Simulation summary

Q: What does HSE06//r²SCAN+rVV10 give for the removal of one surface atom as GeCl2(g) on Ge(110):H with one H on every top-layer Ge atom, after uptake of 4.4 HCl per nm² (1.36 nm² cell) (remark: not checked against measurements; a rebuilt layer, which a real surface needn't reach; an upper bound)?
A: The removal energy of the most easily removed site found, with surface species providing any ligands is 0.58 eV.

Q: What does HSE06//r²SCAN+rVV10 give for the removal of one surface atom as Si(g) on clean p(2×2)-reconstructed Si(100) surface with asymmetric (buckled) dimers after uptake of 13.5 N atoms/nm² (1.18 nm² cell) (remark: not checked against measurements; a rebuilt layer, which a real surface needn't reach; an upper bound)?
A: The removal energy of the most easily removed site found, with surface species providing any ligands is 5.22 eV.

Task: estimate the RPBE//r²SCAN+rVV10 result for the removal of one surface atom as IrO3(g) on bare Ir(100) following oxygen adsorption, 27.2 × 10¹⁴ cm⁻² O added (1.18 nm² cell) (remark: not checked against measurements; a rebuilt layer, which a real surface needn't reach; an upper bound).
Answer: removal energy of the most easily removed site found, with surface species providing any ligands 2.50 eV

Q: What does RPBE//r²SCAN+rVV10 give for the removal of one surface atom as CF4(g) on 4H-SiC(000-1), with one H on each top C atom, after replacing 12.2 H per nm² by F (0.98 nm² cell) (remark: not checked against measurements; a rebuilt layer, which a real surface needn't reach; an upper bound; on the hexagonally stacked one of this polytype's two terraces)?
A: The removal energy of the most easily removed site found, with surface species providing any ligands is 11.64 eV.

Task: estimate the r²SCAN+rVV10 result for the removal of one surface atom as SiF4(g) on a-Si₃N₄ with F and NH in a rearranged structure, after HF adsorption at 6.9 per nm² (1.16 nm² cell) (remark: not checked against measurements; a rebuilt layer, which a real surface needn't reach; an upper bound; one patch of a glass that a learned potential made).
Answer: removal energy of the most easily removed site found, with surface species providing any ligands 3.70 eV

Q: What does HSE06//r²SCAN+rVV10 give for the removal of one surface atom as GaBr3(g) on GaN(101̄0) terminated by one OH per top Ga and one H per top N, after OH→Br substitution of 6.1 per nm² (0.99 nm² cell) (remark: not checked against measurements; an upper bound)?
A: The removal energy of the most easily removed site found, with surface species providing any ligands is 3.94 eV.